Simulation summary

Calculations on an O atom (bonded to 3 In and 1 Ga; to 3 In without the defect; 3.04 Å from the defect) at an O vacancy holding one H (charge +1; as H on metal; the missing O was bonded to 3 Ga and 1 Zn; nearest metals Ga at 2.1 Å, Zn at 2.2 Å, Ga at 2.4 Å, Ga at 2.5 Å and Ga at 3.1 Å) in amorphous InGaZnO4 of low density (5.53 g/cm³) with r2SCAN (remark: such values missed their lab check; a learned potential made the glass; the structure isn't a minimum in HSE06) yield a ¹⁷O QCC (C_Q) of 2.26 MHz and a η (EFG) of 0.64.